[HSE06 ΔSCF on r²SCAN geometries] a-InGaZnO4 (cooling rate 3 K/ps), O atom (of a hydroxyl; neighbours Ga at 1.97 Å (which has 5 O), In at 2.14 Å (5 O); H at 0.987 Å; 0.99 Å from the defect) at an O vacancy holding two H (charge +2; as one H on metal and a hydroxyl; the missing O was bonded to 3 In and 1 Zn; nearest metals In at 2.1 Å, In at 2.1 Å, In at 2.6 Å, Zn at 2.7 Å and Ga at 3.2 Å) (remark: a learned potential made the glass; without the cell's charged background, about 0.2 eV higher per unit of positive charge): core-level O 1s binding-energy shift (relative to its element's mean in the defect-free film) = 1.17 eV
[HSE06 ΔSCF on r²SCAN+rVV10 geometries] (101) face of alpha-cristobalite SiO2 carrying 4.9 hydroxyls per square nanometre as single silanols, O atom (in C6H15HfO3; bonded to H and Hf; accepting an H bond from O) of the adsorbed product of the step O-Hf(OiPr)3* + H2O → O-Hf(OH)(OiPr)2* + iPrOH (earlier: Hf(OiPr)4 monomer binds at O-H and loses OiPr as iPrOH), coverage 0.61 × 10¹⁴ cm⁻² (remark: not checked against measurements; the product may have lower forms): core-level O 1s binding-energy shift (relative to O bonded to 2 H in gaseous H2O) = -2.30 eV
[HSE06 ΔSCF] Si4O5N2 layer on the (001) surface of silicon, O atom (bonded to 2 Si at 1.62 to 1.66 Å with an angle of 121°; 3.3 Å from the defect's centre; 1.8 Å into the Si from the interface) at a Si dangling bond (backed by three Si, a model of the Pb1 centre) (charge +1; 1.4 Å into the Si from the interface) in a stack (remark: atoms' shifts narrowly missed their lab check; one small model of the interface; includes this model's interface dipole): core-level O 1s binding-energy shift (relative to the mean line inside the amorphous Si4O5N2 without the defect) = -0.89 eV
[HSE06 ΔSCF] SiO2 on Si(001) (model 2), O atom (bonded to 2 Si at 1.62 Å with an angle of 171°; 2.2 Å from the defect's centre; 2.0 Å into the amorphous SiO2 from the interface) at an O vacancy (charge 0; 1.4 Å into the amorphous SiO2 from the interface) in a stack (remark: atoms' shifts narrowly missed their lab check; one small model of the interface): core-level O 1s binding-energy shift (relative to the mean line inside the amorphous SiO2 without the defect) = -0.42 eV
[PBEsol ΔSCF on r²SCAN+rVV10 geometries] hydroxylated monoclinic HfO2(-111) surface (2.3 terminal OH/nm², 2.3 bridging OH/nm²), O atom (bonded to H and C, and to Hf of the surface; donating an H bond to O) of intact adsorbed iPrOH, coverage 0.76 × 10¹⁴ cm⁻² (remark: not checked against measurements): core-level O 1s binding-energy shift (relative to O bonded to H and C in gaseous iPrOH) = -0.93 eV